Ca4P2HI (R-3m) by GGA-PBEsol => static dielectric constant 18